Calculated properties

rev-vdW-DF2//r2SCAN+rVV10 gives the reaction [C4H7O2]* + HfCp(NMe2)3 → NMe2* + [C4H7O2]Hf(C5H5)(NMe2)2 (HfCp(NMe2)3 = (cyclopentadienyl)tris(dimethylamido)hafnium) at a full inhibitor layer of butanoic acid (bound by nPrCOOH + OH* → C4H7O2* + H2O; 3.4 per nm²), less one molecule per cell, on amorphous SiO2 with 4.1 OH/nm² (slab cell with a surface area of 1.45 nm²) (remark: not checked against measurements; one patch of a glass that a learned potential made; the separated products may be too high; the slab has a lower form) a reaction energy (from the separated reactants to the separated products) of -0.51 eV.
LAK on r2SCAN geometries gives a Zn atom (bonded to 3 O; to 4 O without the defect; 2.32 Å from the defect) at an O vacancy (charge 0; the missing O was bonded to 1 In, 1 Ga and 1 Zn; nearest metals In at 1.4 Å, Ga at 1.6 Å, Zn at 2.3 Å, Zn at 2.8 Å and Zn at 3.0 Å) in a-InGaZnO4 (remark: such values missed their lab check; a learned potential made the glass) a quadrupole coupling C_Q of ⁶⁷Zn of 50.7 MHz.